Simulation summary

According to PBEsol, a single Cu adatom at an In-substituted B-type step of Cu(111), with every second edge atom replaced by In (remark: the same calculation in r2SCAN+rVV10 missed its lab check on metal adatoms; the adatom is metastable, as it's lower once it enters or rearranges the surface; the added element's arrangement is assumed) has an adsorption energy of the adatom attached to the step from the lower terrace, free-atom reference (negative = bound) of -3.723 eV.

According to r2SCAN+rVV10, a single Cu adatom at an A step (with a square microfacet) of fcc Co(111) (remark: this method missed its lab check on metal adatoms) has an adsorption energy of the adatom attached to the step from the lower terrace, free-atom reference (negative = bound) of -3.954 eV.

At the PBEsol level, one adsorbed Rh atom at an A-type step (square microfacet) of Rh(111) with an alternating Rh–Ag step edge (remark: the same calculation in r2SCAN+rVV10 missed its lab check on metal adatoms; the adatom is metastable, as it's lower once it enters or rearranges the surface; the added element's arrangement is assumed) shows an adsorption energy of the adatom attached to the step from the lower terrace, free-atom reference (negative = bound) of -6.044 eV.